First-principles data

Q: What does DFT (r2SCAN) give for a LiMoS2(101) slab (space group P-1)?
A: The surface energy is 0.5 J/m2.

Q: What does hybrid DFT (HSE06) give for LuZn3N3 (space group P63/mmc) (remark: without LO-TO splitting)?
A: The top optical phonon is 621 cm-1.

Q: What does r²SCAN, for one domain at 0 K give for Cu2CdSiS4 (space group I-42m)?
A: The size of the longitudinal piezoelectric coefficient d along c is 0.0 pC/N.

Task: estimate the hybrid DFT (HSE06) result for Cs2SbBr5 (space group I4mm).
Answer: calculated band gap 3.3 eV